formula	space group	case	functional	remark	ordinary Hall coefficient for B ∥ a and ωcτ ≪ 1 at 295 K (RH < 0 for electrons) [×10⁻¹⁰ m³/C]	low-field ordinary Hall coefficient RH at 295 K for B ∥ c [×10⁻¹⁰ m³/C]	direction-averaged ordinary low-field Hall coefficient RH at 295 K (negative for electrons) [×10⁻¹⁰ m³/C]
Ru7B3	P63mc, No. 186	r2SCAN-relaxed structure	r2SCAN + Boltzmann transport with a constant mean free path	this method missed its lab check	1.30	4.26	2.29